Computed values

optB88-vdW run on HfRu2B2 (space group I4/mmm), at 12 GPa finished: atomic volume = 11.6 Å³/atom
WC run on Ta3Ni (space group Pm-3n), on the lattice of Ta3Pd finished: net magnetic moment μ = 0.00 μ_B/atom
PET-OMAD-S (machine-learned potential) run on zinc-blende Si0.5Ge0.5 (space group F-43m) finished: average lattice thermal conductivity at room temperature = 103.6 W/m-K, orientation-averaged phonon thermal conductivity at room temperature for isotopically pure material = 140.2 W/m-K
SevenNet-l3i5+D3(BJ) (machine-learned potential) run on tetragonal Ca2HFCl2 (space group P-4m2) finished: atomic volume = 16.7 Å³/atom